Calculated properties

AlN, defect pair of Ge on the Al site and Y on the Al site, defect charge of +1 / r²SCAN (remark: such values missed their lab check, which had only other elements) / initial-state Al 2p binding-energy shift from the perfect crystal (one atom 5.1 Å from the defect's centre) 0.59 eV